Relaxed structures from a DFT study of an O vacancy near the interface of amorphous SiO2 on monolayer MoS2

They can include metastable forms and reference structures, such as a clean host or a free molecule. Learned potentials proposed many of the starting structures, and made any amorphous part.

A periodic cell (H8Mo16O85S32Si41), relaxed in HSE06+D3(BJ):
182
Lattice="12.6898 0 0 0 10.9897 0 0 0 22.2049" pbc="T T T"
S 0.848 0.007 1.608
S 4.016 0.011 1.613
S 7.184 0.009 1.606
S 10.363 0.001 1.597
S 2.433 2.762 1.608
S 5.604 2.758 1.609
S 8.776 2.751 1.598
S 11.952 2.755 1.595
S 0.853 5.509 1.604
S 4.017 5.503 1.616
S 7.186 5.498 1.609
S 10.365 5.504 1.595
S 11.946 8.248 1.608
S 2.446 8.252 1.642
S 5.602 8.252 1.614
S 8.777 8.26 1.604
Mo 0.847 1.842 3.14
Mo 4.019 1.844 3.145
Mo 7.193 1.841 3.142
Mo 10.364 1.837 3.133
Mo 5.603 4.585 3.15
Mo 8.781 4.582 3.134
Mo 11.95 4.591 3.129
Mo 0.842 7.333 3.149
Mo 7.199 7.334 3.138
Mo 10.359 7.334 3.136
Mo 8.773 10.08 3.139
Mo 11.949 10.08 3.14
Mo 2.432 4.589 3.151
Mo 4.025 7.328 3.158
Mo 2.433 10.092 3.156
Mo 5.603 10.088 3.15
S 0.838 0.016 4.686
S 4.018 0.023 4.685
S 7.194 0.013 4.682
S 10.355 0 4.66
S 2.429 2.754 4.684
S 5.608 2.754 4.686
S 8.784 2.753 4.675
S 11.948 2.767 4.652
S 0.835 5.501 4.684
S 4.019 5.496 4.693
S 7.201 5.5 4.676
S 10.361 5.5 4.663
S 5.619 8.246 4.675
S 8.776 8.247 4.674
S 11.941 8.248 4.68
S 2.429 8.252 4.688
H 4.762 8.673 6.905
O 10.895 1.482 7.148
H 11.702 6.786 7.212
H 10.668 0.625 7.511
O 4.448 9.385 7.466
O 10.854 4.057 7.696
H 10.055 8.238 7.737
O 10.933 6.72 7.783
O 9.506 9.039 7.758
O 0.486 2.767 7.865
Si 11.547 2.645 8.045
O 7.034 9.803 7.984
Si 5.511 10.085 8.454
O 5.111 0.656 8.555
Si 10.755 5.355 8.66
O 2.979 2.186 8.761
Si 8.249 9.054 8.76
Si 1.431 2.376 9.134
O 9.29 5.42 9.318
O 7.812 7.573 9.26
Si 4.416 1.81 9.429
O 5.432 3.052 9.485
O 11.294 2.332 9.633
O 6.61 5.283 9.636
O 0.8 0.969 9.713
O 11.963 5.245 9.722
Si 7.955 6.12 9.922
O 5.457 9.487 9.949
O 8.601 9.896 10.086
O 4.014 5.081 10.188
O 1.239 3.52 10.28
Si 12.032 1.132 10.434
Si 5.463 4.407 10.357
O 1.648 6.109 10.354
O 11.047 10.841 10.392
Si 0.56 4.944 10.637
O 3.793 7.605 10.613
Si 3.143 6.189 10.948
O 4.181 1.452 10.987
Si 9.549 10.757 11.026
Si 4.486 8.948 11.094
O 8.934 1.27 11.16
O 3.31 10.024 11.38
O 8.056 6.084 11.541
O 12.362 1.508 11.97
O 5.634 4.243 11.971
O 10.519 5.903 12.022
Si 3.603 0.449 12.095
O 0.192 5.043 12.224
O 9.031 3.658 12.255
Si 8.477 2.151 12.442
O 5.397 8.778 12.426
Si 9.1 5.27 12.459
O 0.637 10.084 12.47
O 9.596 10.1 12.512
O 6.86 2.131 12.573
O 3.131 5.955 12.551
O 2.266 1.114 12.701
O 12.437 7.631 12.684
Si 0.717 0.67 12.868
Si 11.865 6.132 12.873
O 4.731 0.176 13.232
Si 5.933 3.285 13.254
Si 0.645 8.758 13.391
O 2.157 8.187 13.565
Si 5.691 9.894 13.572
O 7.229 10.339 13.63
O 9.015 1.327 13.746
Si 8.796 10.701 13.797
Si 2.783 6.734 13.916
O 8.928 5.597 14.018
O 0.249 0.856 14.391
O 6.917 4.018 14.354
O 11.472 6.004 14.441
O 1.665 5.941 14.793
O 4.152 6.875 14.775
O 0.1 9.236 14.852
O 3.013 3.806 14.952
O 5.319 9.247 14.994
Si 4.347 2.906 15.059
Si 10.001 6.063 15.123
O 9.386 10.084 15.149
Si 0.406 10.686 15.511
O 3.883 1.45 15.601
O 9.435 7.496 15.588
Si 1.992 4.721 15.805
Si 4.765 7.958 15.795
Si 6.88 3.776 15.963
O 1.937 10.712 16.005
O 5.303 3.53 16.251
O 0.719 3.845 16.326
Si 9.27 8.939 16.276
O 7.717 2.433 16.359
O 10.069 5.046 16.372
O 12.123 0.064 16.7
Si 2.906 0.804 16.708
O 5.965 7.391 16.742
O 3.602 8.48 16.788
O 7.518 4.969 16.86
O 7.843 9.154 17.041
O 2.705 5.312 17.137
O 9.866 1.226 17.323
O 10.491 9.031 17.303
O 2.042 1.921 17.482
Si 8.997 4.916 17.575
Si 8.565 2.091 17.706
Si 0.839 2.979 17.718
Si 11.338 0.857 17.85
O 3.771 10.983 17.796
Si 6.679 8.351 17.86
Si 3.856 9.399 18.099
O 12.183 2.206 18.164
O 9.092 3.496 18.334
O 5.437 9.203 18.505
H 7.031 0.682 18.557
O 9.322 6.093 18.603
Si 2.294 5.278 18.713
O 7.645 1.369 18.818
O 12.635 8.632 18.798
Si 11.116 9.187 18.781
O 1.28 4.01 18.885
O 1.549 6.625 19.141
O 7.439 7.715 19.131
O 2.684 8.999 19.136
O 11.194 10.795 19.088
H 4.232 4.446 19.436
Si 1.323 8.171 19.527
O 3.614 5.148 19.638
Si 8.906 7.241 19.663
O 10.07 8.378 19.733
O 1.033 8.391 21.092
O 8.778 6.675 21.16
H 8.01 6.16 21.411
H 1.752 8.318 21.726

A periodic cell (H16Mo32O171S64Si82, charge +2), relaxed in HSE06+D3(BJ):
365
Lattice="12.6898 10.9897 0 -12.6898 10.9897 0 0 0 22.2049" pbc="T T T"
S -0.909 3.008 1.52
S 2.258 3.011 1.512
S -5.659 5.742 1.531
S -2.476 5.741 1.546
S 3.845 5.746 1.518
S 0.677 5.753 1.535
S -7.246 8.488 1.514
S -4.069 8.486 1.519
S -0.91 8.484 1.534
S 5.436 8.496 1.517
S 8.615 8.494 1.502
S -12.02 11.245 1.506
S -8.842 11.247 1.496
S -5.665 11.239 1.497
S -2.485 11.23 1.502
S 0.681 11.236 1.512
S 3.85 11.248 1.511
S 7.021 11.248 1.512
S 10.196 11.244 1.513
S -7.249 13.991 1.5
S -4.072 13.986 1.496
S -0.9 13.989 1.496
S 2.269 13.997 1.506
S 5.445 13.995 1.515
S 8.615 13.994 1.522
S -5.662 16.733 1.504
S -2.482 16.738 1.507
S 0.685 16.74 1.507
S 3.856 16.734 1.516
S -0.913 19.484 1.514
S 2.272 19.479 1.531
S 2.279 8.494 1.568
Mo 0.68 2.082 3.048
Mo 5.441 4.827 3.042
Mo 7.034 7.576 3.038
Mo -10.427 10.335 3.038
Mo -7.255 10.333 3.036
Mo -4.082 10.321 3.037
Mo 5.436 10.334 3.05
Mo 8.605 10.321 3.044
Mo -8.837 13.079 3.034
Mo -5.661 13.073 3.034
Mo -2.489 13.07 3.034
Mo 0.684 13.074 3.039
Mo 3.854 13.08 3.044
Mo -4.071 15.815 3.036
Mo -0.904 15.822 3.037
Mo -2.495 18.566 3.046
Mo 0.673 18.567 3.05
Mo -4.071 4.828 3.069
Mo -0.902 4.831 3.074
Mo 2.266 4.832 3.064
Mo -5.657 7.581 3.056
Mo -2.492 7.576 3.072
Mo 0.676 7.579 3.077
Mo 3.863 7.571 3.065
Mo -0.905 10.324 3.055
Mo 2.269 10.34 3.06
Mo 11.782 10.325 3.05
Mo 7.027 13.075 3.055
Mo 10.197 13.073 3.055
Mo 2.267 15.823 3.05
Mo 5.437 15.82 3.058
Mo 3.856 18.562 3.053
S -0.9 2.993 4.585
S 2.27 2.991 4.586
S -5.665 5.749 4.596
S -2.493 5.743 4.611
S 0.683 5.745 4.614
S 3.865 5.736 4.594
S -7.251 8.503 4.579
S -4.084 8.504 4.594
S -0.91 8.503 4.608
S 2.276 8.504 4.603
S 5.455 8.491 4.575
S 8.608 8.489 4.579
S -12.005 11.239 4.582
S -5.665 11.246 4.572
S -2.51 11.237 4.563
S 7.025 11.241 4.588
S 10.185 11.232 4.577
S -8.846 11.255 4.563
S 0.681 11.252 4.589
S 3.852 11.263 4.584
S -7.246 13.984 4.574
S -4.072 13.984 4.573
S -0.902 13.995 4.555
S 2.265 13.99 4.582
S 5.437 13.988 4.592
S 8.613 13.982 4.6
S -5.655 16.731 4.573
S -2.494 16.728 4.576
S 0.673 16.735 4.587
S 3.85 16.735 4.593
S -0.911 19.482 4.587
S 2.264 19.491 4.58
H -7.654 9.699 6.623
H 4.917 9.284 6.686
O -1.277 12.299 7.012
H 10.814 11.732 7.148
O -1.023 1.175 7.2
H -0.629 17.615 7.151
H -0.656 6.483 7.309
O 4.716 9.975 7.323
H -1.764 11.537 7.33
O -7.764 10.317 7.353
H -2.357 19.401 7.636
H -2.291 8.314 7.733
O 9.75 9.18 7.697
O -1.52 14.879 7.657
O -1.403 17.576 7.718
O -1.46 3.783 7.784
O -2.859 9.092 7.81
O -1.416 6.463 7.896
O 0.819 13.674 7.94
Si -0.805 13.472 8.002
O 7.269 9.9 8.091
Si -0.707 2.407 8.173
O 0.934 2.578 8.183
O -5.323 9.811 8.295
Si 5.742 10.214 8.535
Si -1.649 16.21 8.567
Si -1.659 5.087 8.735
Si 8.51 9.08 8.721
Si -6.847 10.162 8.654
Si -4.067 8.965 8.87
O 3.245 13.074 8.948
O 8.125 7.539 9.028
O 5.537 11.734 9.043
O -3.17 16.296 9.102
O -4.45 7.436 9.169
O -3.167 5.157 9.302
Si 1.692 13.275 9.251
O -5.885 16.324 9.314
O -9.394 12.827 9.423
Si 1.712 2.139 9.535
O -6.988 11.581 9.469
O -1.165 13.063 9.547
O -7.154 14.161 9.509
O -5.872 5.339 9.597
O 5.446 14.283 9.63
Si -4.48 17.064 9.641
O -1.132 2.073 9.727
O -7.397 9.026 9.669
Si 4.662 12.897 9.715
O 5.447 9.213 9.774
O 1.094 11.846 9.793
O -0.56 16.074 9.755
O -0.552 4.913 9.901
Si -4.438 5.996 9.866
Si -7.878 12.814 9.897
O -11.645 11.724 10.035
O 4.296 5.4 10.204
O 8.854 9.732 10.154
Si -7.007 15.614 10.199
O -3.698 9.604 10.304
O 1.773 5.897 10.438
O -1.245 10.564 10.449
Si -0.394 11.944 10.431
O 1.423 14.41 10.401
Si 5.653 15.633 10.466
O 4.338 16.562 10.451
O 1.771 16.998 10.512
Si -0.458 0.924 10.643
O 1.481 3.309 10.643
O 11.28 10.623 10.652
Si 0.691 15.815 10.733
Si 0.728 4.738 10.845
O 3.498 7.795 10.793
Si 3.214 6.255 11.038
Si 4.487 9.023 11.038
Si -8.154 9.05 11.075
Si -2.714 10.536 11.13
O -3.24 12.081 11.11
O 3.411 18.919 11.129
Si 9.734 10.596 11.151
O 9.165 12.124 11.223
Si 3.17 17.327 11.231
O 3.533 10.298 11.276
O -8.881 10.511 11.273
O 4.438 12.683 11.307
O -4.466 16.936 11.256
O -4.376 5.979 11.486
O -7.901 12.915 11.723
O -6.722 15.294 11.792
O -0.183 12.389 11.977
O -3.26 14.582 12.035
O -2.06 17.019 11.957
O -1.965 5.842 12.065
O -5.386 13.066 12.12
O 5.948 15.398 12.053
O -0.146 1.379 12.185
Si -3.423 16.2 12.225
O -3.405 3.554 12.294
O 5.421 8.781 12.347
O -7.088 8.912 12.288
Si 3.772 11.565 12.252
Si -3.764 13.068 12.261
O 0.218 15.938 12.3
O 0.361 4.959 12.42
Si -8.753 11.591 12.441
Si -3.38 5.174 12.454
O 7.049 13.137 12.472
Si 8.667 13.054 12.456
O 3.264 5.915 12.633
O 0.892 10.033 12.576
O 9.676 9.961 12.641
Si -6.647 13.903 12.565
O -0.061 7.579 12.725
O -2.73 10.049 12.681
O 0.986 21.021 12.651
O 2.382 12.154 12.812
O 3.099 16.933 12.808
O -0.05 18.54 12.822
Si 0.868 11.622 12.936
O -10.174 12.175 12.859
Si -0.76 17.086 12.91
Si -0.666 6.103 12.965
Si -11.702 11.608 13.039
Si 6.168 14.285 13.199
O 4.736 11.043 13.446
Si 0.778 8.716 13.493
O -5.226 10.35 13.515
Si -6.718 9.796 13.59
Si 5.741 9.779 13.587
O 7.252 10.304 13.568
O -7.749 11.087 13.579
Si 0.775 19.698 13.563
O -3.473 12.33 13.69
O 2.262 8.101 13.779
Si -3.674 10.705 13.834
O 9.08 12.22 13.803
O -3.867 16.392 13.757
Si 8.806 10.61 13.853
O 4.783 13.794 13.888
O 2.252 19.162 13.949
O -3.648 5.52 13.996
Si 2.875 6.629 14.029
O -6.762 14.055 14.167
Si 2.812 17.661 14.218
O 0.334 11.808 14.438
O -1.348 16.898 14.416
O -1.138 6.057 14.517
O 7.057 14.803 14.466
O 0.639 0.788 14.602
O 1.719 5.777 14.834
O -6.953 8.934 14.909
O 0.097 9.2 14.892
Si -2.887 16.889 14.95
O -0.001 20.216 14.901
O 4.195 6.691 14.96
O 5.525 8.981 14.965
O 4.212 17.759 15.031
Si -2.648 6.077 15.127
O 1.669 16.934 15.118
O 2.781 3.475 15.245
O 9.264 9.963 15.236
O -3.297 10.114 15.265
Si 4.237 13.837 15.418
O -3.502 18.314 15.398
O -3.297 7.504 15.519
O 3.023 14.865 15.506
Si 0.325 10.657 15.575
Si 0.146 21.632 15.642
Si -6.305 14.142 15.763
Si 1.835 4.631 15.936
Si 4.85 7.845 15.884
Si -7.749 7.921 15.881
O -9.149 11.855 15.872
O 3.708 12.399 15.901
Si 6.981 14.609 16.072
O -2.978 15.81 16.142
Si 9.216 8.705 16.233
O -5.338 12.909 16.177
Si -9.153 13.442 16.189
Si 1.903 15.763 16.217
Si -3.431 8.894 16.321
O 1.772 10.638 16.275
O -5.58 15.505 16.253
O -2.573 5.091 16.399
O 11.538 11.169 16.387
O 5.421 14.341 16.406
O 0.55 3.767 16.497
O -0.8 11.077 16.606
O 7.859 13.337 16.597
O -7.718 13.979 16.585
O 0.607 14.85 16.583
O -8.876 8.781 16.688
O 3.682 8.53 16.768
O -11.378 10.552 16.786
O -5.125 4.902 16.882
O 5.963 7.276 16.93
O -6.709 7.346 16.985
Si 2.723 11.728 16.982
O -4.834 9.095 17.13
Si -10.072 11.368 17.128
O -2.091 19.633 17.061
O 7.92 8.942 17.192
Si -4.208 15.664 17.182
O 2.57 5.162 17.281
O -2.2 8.89 17.339
O -3.072 12.062 17.379
O 2.301 2.059 17.463
Si -3.654 4.972 17.594
Si -4.481 12.795 17.579
O 2.431 16.382 17.622
O 1.822 12.826 17.737
Si -1.552 11.787 17.831
Si 0.779 2.889 17.852
Si 11.264 11.588 17.923
Si 0.623 13.9 17.919
Si 6.677 8.275 18.019
Si -5.967 8.357 18.045
O 3.614 10.918 18.05
O 9.778 12.135 17.992
Si 8.565 13.18 18.061
O -4.143 14.313 18.054
O -0.283 1.765 18.23
Si 3.856 9.328 18.171
O -0.784 13.164 18.182
O -4.056 16.925 18.157
Si -8.813 9.187 18.265
O -9.272 10.761 18.346
O -3.467 3.621 18.452
O -3.398 6.231 18.534
O 5.444 9.201 18.565
O -5.45 12.028 18.611
O 0.002 19.084 18.619
Si -1.5 19.692 18.563
O -0.022 8.615 18.746
O -7.25 9.157 18.689
Si -1.558 9.122 18.799
Si 2.171 5.171 18.872
O 11.363 10.304 18.902
O 2.756 19.344 19.044
O 1.171 3.867 19.052
O -1.562 10.732 19.069
H 6.963 11.996 19.114
O 2.729 8.728 19.163
O 7.502 12.782 19.203
O 1.009 14.829 19.181
Si 2.094 16.042 19.193
O 1.369 6.489 19.259
O -5.204 7.812 19.349
O 7.356 7.701 19.368
O -2.596 18.854 19.43
H -5.171 11.874 19.513
Si -3.916 17.889 19.467
Si 1.281 8.086 19.554
Si 1.284 18.894 19.616
O 3.547 4.966 19.675
Si -3.731 7.24 19.747
O -2.535 8.339 19.832
H 3.938 14.903 19.788
O 1.44 17.32 19.914
O 3.432 15.681 20.016
H 3.569 5.039 20.631
O -3.807 17.07 20.84
O 0.914 19.774 20.905
O 0.941 8.397 21.084
O -3.81 6.52 21.174
H -4.602 16.757 21.274
H -4.64 6.149 21.48
H 1.491 19.741 21.676
H 1.63 8.422 21.757

A periodic cell (H16Mo32O171S64Si82, charge +1, net moment 1 μB), relaxed in HSE06+D3(BJ):
365
Lattice="12.6898 10.9897 0 -12.6898 10.9897 0 0 0 22.2049" pbc="T T T"
S -0.81 2.838 1.522
S 2.356 2.846 1.523
S -5.569 5.573 1.53
S -2.388 5.58 1.532
S 0.777 5.589 1.534
S 3.945 5.582 1.535
S -7.154 8.327 1.523
S -3.975 8.334 1.526
S -0.816 8.324 1.54
S 5.533 8.327 1.532
S 8.711 8.333 1.522
S -11.919 11.08 1.524
S -8.748 11.082 1.516
S -5.572 11.078 1.518
S -2.395 11.069 1.521
S 0.774 11.074 1.529
S 3.943 11.079 1.524
S 7.116 11.078 1.521
S 10.293 11.073 1.518
S -7.153 13.829 1.521
S -3.979 13.821 1.52
S -0.808 13.824 1.516
S 2.361 13.83 1.521
S 5.537 13.826 1.523
S 8.71 13.821 1.522
S -5.569 16.565 1.53
S -2.39 16.569 1.526
S 0.78 16.577 1.523
S 3.947 16.567 1.526
S -0.817 19.315 1.529
S 2.373 8.326 1.572
S 2.37 19.318 1.555
Mo 0.775 1.921 3.06
Mo -3.977 4.659 3.062
Mo -0.809 4.668 3.065
Mo 2.361 4.668 3.073
Mo -5.56 7.412 3.055
Mo -2.401 7.411 3.07
Mo 0.77 7.412 3.08
Mo 3.955 7.404 3.079
Mo 7.131 7.412 3.058
Mo -10.33 10.173 3.064
Mo -7.161 10.168 3.054
Mo -3.989 10.158 3.057
Mo -0.812 10.159 3.068
Mo 2.362 10.172 3.074
Mo 5.531 10.168 3.062
Mo 8.703 10.158 3.056
Mo -8.743 12.915 3.051
Mo -5.568 12.908 3.058
Mo -2.395 12.905 3.057
Mo 0.778 12.909 3.058
Mo 3.948 12.913 3.055
Mo 7.123 12.909 3.06
Mo 10.294 12.905 3.059
Mo -3.977 15.649 3.059
Mo -7.157 15.653 3.066
Mo -0.807 15.659 3.054
Mo 2.362 15.657 3.065
Mo 5.532 15.653 3.064
Mo -2.4 18.401 3.062
Mo 0.77 18.402 3.067
Mo 3.953 18.394 3.065
Mo -0.813 21.149 3.061
S -0.809 2.838 4.585
S 2.363 2.831 4.6
S -5.564 5.579 4.596
S -2.4 5.576 4.601
S 0.77 5.579 4.614
S 3.952 5.573 4.612
S -7.146 8.325 4.577
S -3.99 8.329 4.599
S -0.818 8.33 4.612
S 2.364 8.334 4.612
S 5.549 8.326 4.587
S 8.706 8.328 4.597
S -11.919 11.082 4.602
S -8.746 11.097 4.585
S -5.575 11.078 4.594
S -2.412 11.07 4.583
S 0.772 11.085 4.606
S 3.947 11.097 4.595
S 7.121 11.079 4.597
S 10.283 11.068 4.582
S -7.156 13.82 4.597
S -3.978 13.818 4.597
S -0.805 13.834 4.574
S 2.363 13.823 4.597
S 5.535 13.822 4.599
S 8.712 13.818 4.601
S -5.561 16.568 4.596
S -2.396 16.566 4.592
S 0.771 16.571 4.603
S 3.949 16.567 4.604
S -0.816 19.318 4.601
S 2.363 19.323 4.599
H -7.821 9.022 6.625
H 4.987 9.032 6.682
O -1.415 12.34 7.071
H -0.863 17.628 7.09
H -0.839 6.672 7.2
O -8.07 9.716 7.243
O 11.053 12.385 7.156
O 4.712 9.713 7.303
H -1.83 11.546 7.413
H 10.843 11.502 7.466
O -1.682 3.957 7.728
H -2.461 8.306 7.695
O -2.989 9.118 7.741
O 9.784 9.246 7.732
O -1.629 14.93 7.661
H -2.36 19.441 7.66
O -1.592 6.638 7.793
O -1.556 17.617 7.755
O 0.634 2.661 7.924
O 0.73 13.728 7.906
O -5.505 9.823 8.004
O 7.275 9.94 8.041
Si -0.895 13.533 8.008
Si -1 2.539 8.082
Si -7.05 10.074 8.426
Si 5.724 10.149 8.47
Si -1.761 16.242 8.6
Si -1.795 5.273 8.666
Si -4.257 9.094 8.732
Si 8.499 9.122 8.703
O 5.387 11.679 8.847
O 8.099 7.568 8.946
O -7.348 11.602 8.864
O -9.573 13.073 8.854
O 3.189 13.16 8.88
Si 1.561 2.284 9.205
O -4.608 7.607 9.238
Si 1.632 13.321 9.198
O -3.261 16.299 9.21
O -3.28 5.356 9.284
O -5.961 16.372 9.341
O -7.182 14.13 9.365
Si -8.123 12.828 9.537
O 5.554 14.177 9.524
O -5.988 5.434 9.559
Si 4.625 12.872 9.589
O -1.207 13.179 9.582
Si -4.574 17.133 9.649
O -1.26 2.216 9.671
O -7.273 9.119 9.707
O 1.025 11.885 9.729
O 0.948 0.882 9.8
O -0.623 5.145 9.772
O 5.539 9.232 9.788
O -0.643 16.106 9.757
Si -4.574 6.138 9.87
O -3.936 9.959 10.068
Si -7.082 15.529 10.132
O 4.174 5.22 10.231
O 8.816 9.724 10.165
O 1.361 3.439 10.342
O 4.149 16.23 10.321
O -1.401 10.698 10.366
Si -0.444 12.01 10.409
O 1.35 14.426 10.371
Si 5.606 15.552 10.357
Si -0.512 1.048 10.51
O 1.732 6.019 10.457
O 11.221 10.736 10.491
O 1.694 17.017 10.453
Si 0.649 4.846 10.707
Si 0.63 15.836 10.702
O 3.686 7.686 10.778
O 3.593 18.697 10.919
Si -8.148 8.969 11.03
Si 4.579 8.973 11.04
Si -2.887 10.691 10.996
Si 3.204 6.202 11.067
Si 9.715 10.659 11.092
O -3.371 12.282 11.116
O -8.293 12.683 11.147
Si 3.148 17.187 11.125
O -9.121 10.241 11.24
O 9.081 12.159 11.151
O 4.401 12.62 11.172
O 3.552 10.197 11.263
O -4.548 17.17 11.29
O -4.489 6.069 11.487
O -6.655 15.372 11.72
O 5.916 15.386 11.945
O -0.192 1.446 12.049
O -2.054 5.899 12.032
O -0.197 12.377 11.965
O -2.115 16.782 11.967
Si -8.887 11.557 12.137
O -3.51 3.616 12.171
Si 3.781 11.519 12.167
O 0.265 4.944 12.294
O 5.526 8.794 12.346
O -7.127 8.865 12.286
O 0.205 15.958 12.287
Si -3.61 16.427 12.335
Si -3.471 5.227 12.405
O -5.652 12.982 12.407
Si -4.02 12.975 12.383
O 6.994 13.137 12.448
Si 8.613 13.105 12.382
O -4.077 14.727 12.354
O 0.822 9.997 12.534
O -2.921 10.075 12.496
O 0.775 21.03 12.54
O 9.73 10.059 12.602
O 3.225 5.895 12.665
O -10.277 12.104 12.73
O 2.382 12.089 12.723
O 3.069 16.866 12.718
O -0.118 7.551 12.765
Si -5.862 14.531 12.774
O -0.238 18.574 12.753
Si -0.73 6.065 12.929
Si -11.804 11.617 12.936
Si 0.865 11.582 12.896
Si -0.803 17.07 12.899
Si 6.103 14.304 13.123
O -7.83 11.164 13.311
O 4.792 11.082 13.354
Si 0.753 8.692 13.485
Si -6.857 9.873 13.52
Si 0.646 19.724 13.479
Si 5.801 9.83 13.564
O -5.318 10.345 13.556
O 7.316 10.345 13.578
O 2.25 8.108 13.731
O -3.51 12.264 13.728
O 9.094 12.318 13.733
O 2.136 19.133 13.724
Si -3.752 10.619 13.787
Si 8.867 10.705 13.827
O 4.702 13.813 13.776
O -3.913 16.74 13.861
O -3.712 5.493 13.967
Si 2.85 6.637 14.059
Si 2.737 17.671 14.08
O -5.984 14.894 14.301
O 0.38 11.796 14.409
O 6.945 14.878 14.389
O -1.355 16.945 14.416
O 0.51 0.817 14.482
O -1.186 5.928 14.48
O 1.706 5.852 14.914
O 4.208 6.771 14.939
O -7.165 9.104 14.886
O 5.529 9.072 14.949
O 0.114 9.206 14.894
O 4.124 17.825 14.904
O -0.001 20.24 14.883
O 1.588 16.951 14.991
Si -2.684 5.967 15.111
O -3.23 9.99 15.144
Si -2.842 17.075 15.054
O 2.827 3.626 15.245
O 9.36 10.106 15.221
Si -8.649 13.575 15.302
Si 4.135 13.869 15.297
O 2.87 14.834 15.336
O -3.278 7.405 15.545
O -3.378 18.498 15.537
Si 0.34 10.665 15.568
Si 0.229 21.676 15.613
Si -7.868 7.976 15.801
O 3.679 12.412 15.799
Si 4.859 7.926 15.861
O -9.144 12.175 15.931
Si -5.977 14.572 15.916
Si 1.853 4.66 16.007
Si 6.843 14.66 15.99
Si 1.819 15.78 16.091
O -5.024 13.299 16.243
O -2.884 15.97 16.215
Si -3.396 8.834 16.269
Si 9.257 8.927 16.306
O 1.763 10.668 16.313
O -7.501 14.227 16.277
O 5.267 14.459 16.298
O -2.657 4.957 16.366
O 0.532 3.826 16.483
O 11.685 11.218 16.463
O 7.643 13.323 16.46
O 0.533 14.879 16.534
O -11.172 10.603 16.577
O -0.805 11.105 16.569
O -8.996 8.713 16.689
O -5.213 4.9 16.839
O -6.747 7.383 16.823
O 3.702 8.612 16.755
O -5.402 15.82 16.768
O 5.997 7.388 16.896
Si 2.738 11.783 16.945
O -4.815 9.097 17.032
Si -10.105 11.679 17.129
O 7.886 9.147 17.153
O -2.131 19.871 17.237
O -2.166 8.886 17.283
O 2.502 5.261 17.367
O -3.028 12.061 17.444
Si -3.912 15.846 17.464
O 2.416 16.409 17.462
Si -3.742 4.864 17.564
O 9.566 12.005 17.703
O 1.875 12.924 17.681
Si -4.291 13.012 17.685
O 1.837 1.943 17.801
Si 0.579 2.972 17.888
Si -5.992 8.357 17.898
Si -1.5 11.766 17.853
Si 11.14 11.757 17.88
Si 8.373 13.059 17.896
Si 0.634 13.949 17.886
Si 6.7 8.389 17.983
O 3.668 11.01 18.006
O -0.76 2.143 18.221
Si -8.83 9.341 18.175
Si 3.872 9.412 18.155
O -9.184 10.919 18.209
O -0.716 13.136 18.213
O -3.75 14.443 18.236
O -3.661 3.476 18.378
O -3.587 17.064 18.435
O -3.428 6.084 18.542
O -7.218 9.261 18.511
O 5.457 9.274 18.573
H -5.845 11.645 18.608
O -0.018 8.533 18.739
O 0.013 19.39 18.704
Si -1.49 19.991 18.716
Si -1.544 9.067 18.762
O -5.332 12.437 18.769
H 6.755 11.831 18.875
Si 2.09 5.171 18.951
O 11.321 10.602 19.014
O 7.317 12.593 19.022
Si 2.093 16.157 19.049
O 0.927 4.028 19.06
O -9.902 8.585 19.107
O 2.724 8.852 19.134
O -1.495 10.674 19.054
O 1.02 14.929 19.11
O -5.243 7.747 19.184
O 7.436 7.782 19.283
O 1.518 6.566 19.471
Si 1.318 8.157 19.591
H 3.974 15.079 19.62
Si -3.792 18.142 19.634
Si 1.323 19.062 19.622
Si -3.785 7.188 19.664
O -2.578 8.279 19.736
O 1.437 17.456 19.718
O -2.545 19.189 19.662
H 3.8 3.975 19.763
O 3.378 4.827 19.861
O 3.447 15.837 19.867
O 0.978 19.762 21.026
O -3.904 6.572 21.139
O 0.962 8.643 21.078
O -3.821 17.456 21.081
H -4.702 6.115 21.41
H -4.627 17.052 21.407
H 1.616 19.687 21.744
H 1.63 8.56 21.767
